First-principles data

Calculations on tetragonal NiCo2ScB [P4/mmm, #123] with r2SCAN with spin–orbit coupling yield a Co orbital moment for magnetization along the c axis of 0.036 μB.

With r2SCAN with spin–orbit coupling, we obtain for tetragonal Fe3TaTi2 [P4/mmm, #123] an orbital moment of Ti for a-axis magnetisation of -0.018 μB.

With r2SCAN with spin–orbit coupling, we obtain for monoclinic CrK2S3 [C2/c, #15] an orbital moment μ_L of Cr for spins parallel to [0.65 0 1] of -0.018 μB.

With r2SCAN with spin–orbit coupling, we obtain for monoclinic In2NbTi2 [C2/m, #12] an orbital moment μ_L of Ti for spins parallel to [0.72 −0.77 1] of -0.021 μB and an orbital moment μ_L of Ti for spins parallel to [0.21 1 0.24] of -0.018 μB.

Calculations on orthorhombic Mn2ZrCP [Cmcm, #63] with r2SCAN with spin–orbit coupling yield an orbital moment of Mn for a-axis magnetisation of 0.011 μB and a Mn orbital moment for magnetization along the b axis of 0.018 μB.

Calculations on CoTa2Se5 [Cmcm] with r2SCAN with spin–orbit coupling yield a Ta orbital moment for magnetization along the b axis of -0.018 μB.

With r2SCAN with spin–orbit coupling, we obtain for rhombohedral Ti3MnCu2S8 [R-3m, #166] a Mn orbital moment for magnetization along the c axis of 0.002 μB and an orbital moment of Mn for a-axis magnetisation of 0.003 μB.

With r2SCAN with spin–orbit coupling, we obtain for FeNiP [P-62m] a Fe orbital moment for magnetization along the c axis of 0.040 μB and an orbital moment of Fe for a-axis magnetisation of 0.038 μB.